DFT results

crystal  space group  case  functional  remark  result  experimental value
NbTiN  P31m, #157  -  TM  -  density of electronic states g(E) within roughly 0.2 eV on either side of the Fermi level 0.453 states/eV per atom  -
Pd5Ge2Si3  P4/mmm  on the lattice of Ru5Ge2Si3  DFT-r2SCAN  -  density of electronic states g(E) within roughly 0.2 eV on either side of the Fermi level 0.283 states/eV per atom  -
Cu2HgSnSe3Te  Cm, #8  (010) plane strained biaxially by -1%  rVV10  -  density of electronic states g(E) within roughly 0.2 eV on either side of the Fermi level 0.092 states/eV per atom  -
beta-MoGe2  I4/mmm  +4.5% shear strain between [001] and [100]  WC  -  density of electronic states g(E) within roughly 0.2 eV on either side of the Fermi level 0.267 states/eV per atom; mean magnitude of the group velocity on the Fermi surface 4.013 10⁵ m/s; strain-induced change in total energy 14.08 meV/atom; shear component of the stress tensor 6.704 GPa  -
NbIn3  I4/mmm  -  optB86b-vdW  -  density of electronic states g(E) within roughly 0.2 eV on either side of the Fermi level 0.225 states/eV per atom; mean magnitude of the group velocity on the Fermi surface 2.822 10⁵ m/s  -
HfTaW2Mo4  P4/mmm  -  AM05  -  density of electronic states g(E) within roughly 0.2 eV on either side of the Fermi level 0.565 states/eV per atom  -
HfV3Al2C2  P3m1, #156  -  DFT-r2SCAN  -  density of electronic states g(E) within roughly 0.2 eV on either side of the Fermi level 0.506 states/eV per atom  -
LaCuSb  P-6m2, #187  in the LaPtSb lattice  DFT-PBEsol  -  density of electronic states g(E) within roughly 0.2 eV on either side of the Fermi level 0.847 states/eV per atom; mean magnitude of the group velocity on the Fermi surface 3.056 10⁵ m/s; ħω_p (directional average) 3.260 eV; ω_p (basal plane) 3.322 eV; ħω_p,c 3.133 eV; mean ρ_0 × λ over crystal directions 16.47 10⁻¹⁶ Ω m²  -
MnAu2  I4/mmm  -  DFT-r2SCAN  -  density of electronic states g(E) within roughly 0.2 eV on either side of the Fermi level 0.319 states/eV per atom; mean magnitude of the group velocity on the Fermi surface 8.666 10⁵ m/s; spin polarization around the Fermi energy -13.71 %; largest atomic spin magnetic moment 4.223 μ_B  ordered moment 3 μB (CaC2 type, for Mn)
PdNi2AgCu2  Cmmm, #65  -  rMS-RPBEl  -  density of electronic states g(E) within roughly 0.2 eV on either side of the Fermi level 0.726 states/eV per atom; spin polarization around the Fermi energy -58.88 %; largest atomic spin magnetic moment 0.579 μ_B  -
Mo4Cu  I4/m, #87  -  DFT-PBEsol  doubtful: the average over energy may be far from the value at the Fermi level itself, and can even change the other way  density of electronic states g(E) within roughly 0.2 eV on either side of the Fermi level 0.860 states/eV per atom  -
PdNiSi2  P4/mmm, #123  in the PdNiGa2 lattice  vdW-DF-cx  -  density of electronic states g(E) within roughly 0.2 eV on either side of the Fermi level 0.411 states/eV per atom; mean magnitude of the group velocity on the Fermi surface 6.437 10⁵ m/s  -
CsCl-type PdIn  -  -0.8% uniaxial deformation along [110]  mBEEF  -  density of electronic states g(E) within roughly 0.2 eV on either side of the Fermi level 0.306 states/eV per atom; mean magnitude of the group velocity on the Fermi surface 11.24 10⁵ m/s; strain-induced change in total energy 0.272 meV/atom; uniaxial stress (tension positive) -0.769 GPa  -
Hf3ZrC2S2  P3m1, #156  -  HISS  -  density of electronic states g(E) within roughly 0.2 eV on either side of the Fermi level 0.159 states/eV per atom  -
Ba2ZrTaO6  Fm-3m  -  DFT-r2SCAN  -  density of electronic states g(E) within roughly 0.2 eV on either side of the Fermi level 0.198 states/eV per atom  -
Sn3Pb6Si  R3m, #160  -  DFT-HSE06  -  density of electronic states g(E) within roughly 0.2 eV on either side of the Fermi level 0.178 states/eV per atom  -